Calculated properties

Within r2SCAN meta-GGA, rhombohedral Li3Y3ZrSe8 [R-3m, no. 166] is found to have a DOS effective mass md* of the conduction band of 0.71 m_0, an electron effective density of states (Nc) at 300 K of 1.5e+19 per cm³, a ΔE to next CB of 0.07 eV, an effective hole mass of 0.85 m_0, a DOS effective mass m*_DOS (holes) of 2.5 m_0 and an effective valence band density of states (300 K) of 9.9e+19 per cm³.